r2SCAN on r2SCAN+rVV10 geometries gives an O atom (in ClCrO2; bonded to Cr; accepting an H bond from O; one of 2 alike) of the adsorbed product of the step O-H* + CrO2Cl2 → O-CrO2Cl* + HCl on hydroxylated α-cristobalite SiO2(101) (single silanols, 4.9 OH/nm²) (0.61 nm⁻² coverage) (remark: the product may have lower forms; less sure, as electrons probably drifted into a level that the hole pulls down) a Bader charge on O in the core-hole state, including the charge of the hole of -0.48 e and an adsorbate Bader electron gain in the core-hole state (overstates charge transfer) of 0.36.
r2SCAN+rVV10 gives a Co atom (bonded to N and 3 C) of intact adsorbed Co(CO)3(NO) on a-HfO2 with OH coverage of 6.7 nm⁻² (0.84 nm⁻² coverage) (remark: one small patch, and a learned potential made the glass) a Co–N bond length of 1.65 Å, a d_min(Co–C) of 1.77 Å, a maximum bond distance r_max(Co–C) of 1.78 Å and a height along the surface normal, measured from the adsorbate-free slab's topmost heavy atom of 0.3 Å.
ωB97X-D3(BJ) gives the gas-phase silylation Ir(acac)(CO)2 + SiH2Cl2 → Ir(SiHCl2)(CO)2 + Hacac (Hacac: acetylacetone (enol), acac: acetylacetonate) (remark: an atom bridges the metal and another atom in the product) a d(H–O) of the new bond in the second product of 1.01 Å and a second-product Mayer bond order for the newly created H–O bond of 0.86.
r2SCAN+rVV10 predicts that the reaction OH(surface) + HBr(g) → Br(surface) + H2O(g) on hydroxylated, reconstructed SrO-terminated (001) surface of tetragonal SrTiO3, with OH bridging two Sr and lattice OH, after replacing 0.8 OH per nm² by Br (surface unit cell of 1.21 nm²) (remark: not checked against measurements) has a coverage-averaged reaction energy, 0 → this coverage of -1.28 eV.
RPBE//rev-vdW-DF2 gives the reaction Ni(CH2CHCH2)(Cp)* → Ni(CH2CHCH2)* + (Cp)* on Ni/Si-terminated NiSi(111) precovered with 7.8 Ni per nm² (1.16 nm² cell) (remark: an adsorbed state may be short-lived; only an estimate, as no saddle converged) a reaction barrier measured from the adsorbed reactant of 0.04 eV.
harmonic transition-state theory on r2SCAN+rVV10//rev-vdW-DF2 predicts that the dissociation of adsorbed HCOOH into adsorbed COOH and H on CO-precovered Mo(110) (10.7 CO per nm²) (1.12 nm² surface supercell) (remark: the same calculation in rev-vdW-DF2 missed its lab check on clean surfaces' barriers; the barrier may be too high, as the path starts above the reactants' lowest state; any barrier to entering the layer is left out) has a log₁₀ of the reaction probability per gas-surface collision at 300 °C, without blocking by the layer of -2.9.
LAK ΔSCF on r2SCAN geometries gives a Ga atom (neighbours O at 1.79, 1.82 and 1.86 Å; H at 1.68 Å; nearest metal Zn at 3.17 Å; 1.68 Å from the defect) at an O vacancy holding one H (charge +1; as H on metal; the missing O was bonded to 1 Ga and 2 Zn; nearest metals Ga at 1.8 Å, Zn at 1.9 Å, Zn at 2.4 Å, Zn at 3.3 Å and Zn at 3.4 Å) in a-GaZnO (Ga:Zn = 1:2) (remark: not checked against measurements; a learned potential made the glass; without the cell's charged background, about 0.2 eV higher per unit of positive charge) a Ga 2p BE shift vs. mean Ga BE of the defect-free film of -0.14 eV.
r2SCAN with half a core hole predicts that an O atom (neighbours Zn at 1.96 Å (which has 4 O), In at 2.02 Å (4 O), In at 2.08 Å (5 O)) in amorphous In-Ga-Zn oxide (In:Ga:Zn = 2:3:1) (defect-free, quenched sample 7, 1 eV broadening, energy scale calibrated to ZnO's measured peak) (remark: such values missed their lab check; a learned potential made the glass) has an E_peak (O K-edge XAS, peak 5 of 5) of 546.5 eV.